* Ruddlesden–Popper Li2Nb2O7Sr (space group I4/mmm, no. 139), +2% (001) biaxial strain: DFT-PBEsol E(ε) − E(0) 9.460 meV atom⁻¹, avg. in-plane stress (+ = tension) 6.446 GPa
* AuInO2 (space group R-3m, no. 166): DFT-PBEsol mean density of states in a window of roughly ±0.2 eV centred on E_F 0.173 states/eV per atom, average band velocity magnitude at E_F 1.902 10⁵ m/s
* ordered W0.25Mo0.75Te2 (space group Pmm2, no. 25): DFT (LDA) hole conductivity effective mass (directional harmonic mean) 1.336 m_e
* SSeV, two-dimensional (2D) nanosheet, in the unit cell of MoSSe: DFT-PBEsol magnetic moment per atom 0.3 μB/atom